{"compound": "NbSe2Cl2", "space_group": "#2", "system": "Ti atom occupying a Nb lattice site, substitution level 1/6", "method": "LDA", "net μ_spin per cell [μB]": 1, "max. atomic spin moment ms [μB]": 0.414}
{"compound": "(100)-oriented V3Si2 surface", "space_group": "#127", "system": "d_slab = 12.6 Å", "method": "r²SCAN", "nearest-neighbor distance averaged over all atoms [angstrom]": 2.407, "distance between the top and bottom atomic planes of the slab [angstrom]": 11.39, "minimum distance between any two atoms [angstrom]": 2.344}
{"compound": "InGaS3", "space_group": "#169", "system": "Si atom occupying a Ga lattice site, substitution level 1/6", "method": "r²SCAN", "substitutional energy [eV]": 1.37}
{"compound": "MnAl", "space_group": "Pm-3m", "system": "Sn substituting for Mn, 1 in 16", "method": "PET-OMat-S (machine-learned potential)", "substitutional energy [eV]": 2.69}
{"compound": "Sr3Ni", "space_group": "#182", "method": "HSE", "calculated electronic band gap [eV]": 0.00}
{"compound": "In8As5Sb3", "space_group": "Pm", "system": "Ti substituting for In (site 8 of 8), 1 in 16", "method": "r²SCAN+rVV10", "calculated electronic gap between occupied and empty levels [eV]": 0.000}
{"compound": "CuGeO3", "system": "freestanding sheet", "method": "HSE", "ionization potential [eV]": 8.17}
{"compound": "A15 Nb3Au", "system": "vanadium atom occupying a Nb lattice site, doped with 8.33% vanadium", "method": "GGA-PBEsol", "average DOS within approximately ±0.4 eV of the Fermi level [states/eV per atom]": 1.159, "spin polarisation in the vicinity of the Fermi level [%]": 1.95, "net μ_spin per cell [μB]": 1.309, "max. atomic spin moment ms [μB]": 0.618}